{"compound": "interstitial hydrogen in low-density amorphous InGaZnO₄ (5.53 g/cm³)", "system": "S7 (168-atom structural model)", "method": "r2SCAN + transition-state theory", "remark": "a learned potential made the glass; the activation energy is too high, to judge by measurements", "E_a of defect diffusion in charge state +1, 100–400 °C [eV]": 1.12, "log10 D_0 (cm²/s), q = +1, 100–400 °C": -1.2}